{"formula": "RbK3Ag2Sb2", "sg": "Pm", "xc": "r²SCAN+SOC", "valence spin splitting [meV]": 0.00, "conduction spin splitting [meV]": 0.00, "conduction spin splitting coefficient α [eV Å]": 0.06}
{"formula": "C30H32N2O8", "sg": "P-1", "xc": "r²SCAN+rVV10", "electron mass (at 10° from [101]) [m_e]": 20}
{"formula": "SrRuIrAs2", "sg": "I-4m2, no. 119", "case": "Mössbauer hyperfine parameters of 193Ir", "xc": "r2SCAN", "isomer shift against Ir metal (Ir) [mm/s]": -0.73}
{"formula": "Y2Au3Ga2", "sg": "C2/m, no. 12", "xc": "r2SCAN", "interband ε2 (0.5 eV)": 47, "interband ε2 (0.75 eV)": 40, "interband ε2 (1 eV)": 32, "interband ε2 (1.25 eV)": 29, "interband ε2 (1.5 eV)": 26, "interband ε2 (2 eV)": 21}
{"formula": "MgCr2O2(PO4)2", "sg": "P1", "xc": "HSE06", "theoretical band gap [eV]": 1.36}
{"formula": "InAl3Te4", "sg": "P6_3mc, no. 186", "xc": "r²SCAN+rVV10", "bulk modulus [GPa]": 25}
{"formula": "Ca2LaTaO6", "sg": "C2/m, no. 12", "xc": "r²SCAN shifted to the HSE06 gap", "refractive index at 589 nm (along b)": 2.00, "refractive index at 589 nm (at 13° from a)": 2.00, "refractive index at 589 nm (at 46° from c)": 2.04}
{"formula": "Y4SnSb2Se", "sg": "P2/m", "xc": "r²SCAN+rVV10", "reflectance (450 nm) [%]": 36, "reflectance (550 nm) [%]": 37, "reflectance (633 nm) [%]": 37, "reflectance (650 nm) [%]": 37}